Simulation summary

- Al2GaScO6 [#146], Al_Ga^{×} defect, 40-site supercell: DFT-PBEsol theoretical largest spacing between adjacent energy levels near the Fermi level 4.779 eV, theoretical HOMO-LUMO energy gap ΔEHL 4.779 eV